Calculated properties

DFT (PBEsol) run on AlLuZnSe₄ (I4̄), P = 2 GPa finished: median optical transition energy E_med = 4.612 eV
DFT (LDA) run on Pb₃NiBa (I4mm), lattice fixed to that of BaNiSn₃ finished: calculated band gap = 0.00 eV
WC run on delta-VPO₅ finished: electron band mass = 2.57 m_e
MGGAC run on GaHg₂RbTe₄ (I222), lattice fixed to that of RbHg₂InTe₄ (remark: doubtful) finished: harmonic mean of the directional hole effective masses = 1.237 m_e